DFT results

formula & space group & case & functional & remark & result \\
\hline
(11-20)-oriented Ag4Cu3Al surface & R3m, No. 160 & slab thickness = 4.2 Å & LDA & doubtful: it includes the strain energy of another functional's geometry & surface energy 1.72 J/m2 \\
MgSnO2 & Fmm2, No. 42 & Na-on-Mg substitution (Na(Mg)) (site 1 of 2), 8.33% Na-doped & HSE06+D3(BJ) & - & calculated widest gap near the Fermi level 3.564 eV; calculated gap between filled and empty levels 0.000 eV \\
W3Mo3Ni2 & P4mm & neutral W vacancy (next to 4 Mo, 4 Ni and 4 W), 32-atom cell & mBEEF & - & density of states within about 0.4 eV of the Fermi level 0.879 states/eV per atom \\
MnIr3 & Pm-3m, No. 221 & - & WC & - & calculated band gap 0.00 eV \\
In3P2Sb & Cmc21 & - & PBEsol & - & formation energy -0.13 eV/atom \\
Sc4SiS3 & I4/mmm, No. 139 & Se-on-S substitution (Se(S)) (site 1 of 2), on 1 of 12 sublattice sites & r²SCAN+SOC & - & density of states within about 0.4 eV of the Fermi level 0.367 states/eV per atom \\
V6Mo5In & Immm, No. 71 & - & SevenNet-l3i5 (machine-learned potential) & - & volume 15.0 Å³/atom \\
KLaNb2O6 & I-42m, No. 121 & - & PBEsol & - & calculated band gap 0.00 eV \\
BeZn3Te4 & P-43m, No. 215 & Se-on-Te substitution (Se(Te)), on 1 of 16 sublattice sites & HSE06 & - & calculated widest gap near the Fermi level 2.610 eV; calculated gap between filled and empty levels 2.610 eV \\
diaboleite (H4Pb2CuO4Cl2) & - & Br-on-Cl substitution (Br(Cl)) (1-fold site), on 1 of 4 sublattice sites & WC & - & net spin moment of the cell 2 μB; largest spin moment on one atom 0.579 μB \\
(100)-oriented Pt4Ni3Sn surface & I4/mmm, No. 139 & slab thickness = 9.7 Å & r2SCAN & - & density of states within about 0.2 eV of the Fermi level 0.808 states/eV per atom; spin polarisation near the Fermi level -49.01 %; largest spin moment on one atom 1.046 μB \\
(11-20)-oriented BaZrP2 surface & R-3m, No. 166 & slab thickness = 9.8 Å & r2SCAN & - & surface energy 0.90 J/m2 \\
delta-Al3Ni2 & P-3m1, No. 164 & - & SCAN & - & density of states within about 0.4 eV of the Fermi level 0.282 states/eV per atom \\
Ca2Rh4InGa3 & P-4m2, No. 115 & neutral vacancy on the Ga sublattice (V(Ga)) (5-fold site), cell size N_atoms = 30 & optB88-vdW & - & density of states within about 0.4 eV of the Fermi level 0.489 states/eV per atom \\
WGe2 (tungsten digermanide) & I4/mmm, No. 139 & (101) surface, slab thickness = 6.1 Å & TASK & - & density of states within about 0.2 eV of the Fermi level 0.605 states/eV per atom \\
VCoGe & Pnma & (010) surface, 7.3 Å film & r2SCAN & - & density of states within about 0.2 eV of the Fermi level 0.889 states/eV per atom \\
Co2AgCu & I4/mmm, No. 139 & - & LDA & - & density of states within about 0.2 eV of the Fermi level 1.282 states/eV per atom; mean Fermi velocity 2.423 10⁵ m/s; spin polarisation near the Fermi level -74.97 %; largest spin moment on one atom 1.674 μB \\
Y5Bi4Se & I4/m, No. 87 & - & PBEsol & - & elastic constant C33 155.5 GPa; elastic constant C44 22.56 GPa; Poisson's ratio (Hill average) 0.259; longitudinal speed of sound in a polycrystal 3.785 km/s; transverse speed of sound in a polycrystal 2.159 km/s; elastic Debye temperature 232.7 K \\
H2Cd2O3 & - & neutral vacancy on the O sublattice (V(O)) (6-fold site) in a sheet, cell size N_atoms = 28 & HSE06 & - & ionization potential 2.28 eV \\
W2P3 & C2/m, No. 12 & S-on-P substitution (S(P)) (site 1 of 3), on 1 of 18 sublattice sites & SOGGA11 & doubtful: it includes the strain energy of another functional's geometry & substitution energy -0.04 eV \\
MgCuSb & Cmc2_1, No. 36 & neutral Li interstitial (Li(i)), cell size N_atoms = 24 & r2SCAN & - & density of states within about 0.4 eV of the Fermi level 0.179 states/eV per atom \\
Zr2Rh2Ag & P4/mbm, No. 127 & - & PBEsol & - & elastic constant C44 59.54 GPa; Poisson's ratio (Hill average) 0.349; longitudinal speed of sound in a polycrystal 4.971 km/s; transverse speed of sound in a polycrystal 2.392 km/s; elastic Debye temperature 307.3 K \\
Pb3Cu2In2 & P2/m & - & BEEF-vdW & - & calculated band gap 0.00 eV \\
MnCoSi2 & P4/mmm, No. 123 & neutral Co-on-Mn antisite defect (Co(Mn)), cell size N_atoms = 32 & HSE06 & - & density of states within about 0.4 eV of the Fermi level 0.169 states/eV per atom \\
In4GaTe4Se & Imm2, No. 44 & - & r2SCAN & - & density of states within about 0.4 eV of the Fermi level 0.413 states/eV per atom \\
Sc2Cr2CSi2 & C2/m, No. 12 & - & vdW-DF-cx & doubtful: it includes the strain energy of another functional's geometry & formation energy -0.63 eV/atom \\
Cs2AuCuSe2 & C2/m & - & r2SCAN & - & formation energy -0.89 eV/atom \\
ZrCoNiZn & F-43m, No. 216 & - & MS-B86bl & - & density of states within about 0.4 eV of the Fermi level 0.719 states/eV per atom \\
BaAg5Ga2 & Immm & - & PBEsol & - & elastic Debye temperature 194.8 K \\
Ca2PdZn3Al4 & P-4m2, No. 115 & neutral Zn-on-Al antisite defect (Zn(Al)) (site 3 of 3), 30-atom cell, chemical potentials of the pure elements & HSE06 & doubtful: it includes the strain energy of another functional's geometry & formation energy 0.29 eV \\
TaW2MoP4 & P3m1, No. 156 & Zr-on-W substitution (Zr(W)) (site 1 of 2), on 1 of 8 sublattice sites & PBEsol & - & density of states within about 0.4 eV of the Fermi level 0.384 states/eV per atom \\
(110)-oriented AgCu4 surface & P4/nmm, No. 129 & slab thickness = 7.6 Å & HSE12s & doubtful: it includes the strain energy of another functional's geometry & surface energy 1.10 J/m2 \\